Computed values

Y3GaO6 (Cmc21) | HSE06 with spin-orbit coupling where it matters, over all directions | conduction-band effective mass 0.48 mₑ
Sr2Nb2O7 (#36), carriers: electrons | HSE06 without spin-orbit coupling, over all directions | conduction-band effective mass 1.21 mₑ
Mg3MoO6 (#146) | r²SCAN | conduction-band effective mass 2.94 mₑ
Cu2MgSnS4 (I-42m) | HSE06 with spin-orbit coupling where it matters, over all directions | conduction-band effective mass 0.23 mₑ
Hg3BeSe4 (#121) | r2SCAN+rVV10, without spin-orbit coupling, over all directions | conduction-band effective mass 0.05 mₑ
pyrite-type MgTe2 | r²SCAN | conduction-band effective mass 0.64 mₑ
wurtzite AlN (P63mc) | r2SCAN, without spin-orbit coupling, over all directions | conduction-band effective mass 0.32 mₑ
SrY2S4 (#62) | r2SCAN+rVV10, without spin-orbit coupling, over all directions | conduction-band effective mass 0.57 mₑ
Ca3BN3 (#123) | r2SCAN+rVV10, without spin-orbit coupling, over all directions | conduction-band effective mass 0.41 mₑ
Sr3P2O2S6 (#164) | r2SCAN, without spin-orbit coupling, over all directions | conduction-band effective mass 0.55 mₑ
SbSiTe3 (#148) | HSE06 with spin-orbit coupling where it matters, over all directions | conduction-band effective mass 0.15 mₑ
Sr2GaTaO6 (#87) | HSE06 with spin-orbit coupling where it matters, over all directions | conduction-band effective mass 1.59 mₑ